compound & space group & system & functional & result \\
\hline
Ge₄Se₉ & Pca2₁, no. 29 & Hᵢ defect & r2SCAN+rVV10 with HSE06 band edges & transition level above valence band (+1/-1) 1.38 eV; transition level below conduction band (+1/-1) 0.90 eV \\
Ga₂SiSe & I4̄2d, no. 122 & Siᵢ defect & r2SCAN with HSE06 band edges & transition level above valence band (+2/+1) 0.50 eV; transition level below conduction band (+2/+1) 1.25 eV; transition level above valence band (+1/0) 0.72 eV; transition level below conduction band (+1/0) 1.03 eV; transition level above valence band (0/-1) 1.19 eV; transition level below conduction band (0/-1) 0.56 eV \\